Calculated properties

compound & symmetry & case & functional & result \\
\hline
orthorhombic CoNi2Si6 & Immm & +1% uniaxial strain along [100] & GGA-PBEsol & longest distance from Si to its first shell of neighbours 2.327 Å \\
SnPN3 & Amm2 & on the lattice of TiPN3 & GGA-PBEsol & computed smallest direct gap 1.701 eV \\